| crystal | system | method | remark | Mo 3d5/2 core-electron binding energy (CEBE) from E_F on a scale anchored to one measured line [eV] | Mo 3d5/2 binding energy shift relative to the substrate peak [eV] |
|---|---|---|---|---|---|
| clean Mo(110) | surface Mo atom (bonded to H and 10 Mo, and to C and Pt of the adsorbate; 0.1 Å above the adsorbate-free surface's top heavy atom) beside intact adsorbed Pt(MeCp)Me3, coverage 0.89 per nm² | PBEsol ΔSCF on r2SCAN+rVV10 geometries | its lab check passed, but had no case like this; partly dissociated, with a bond stretched by over 18% | 227.90 | 0.01 |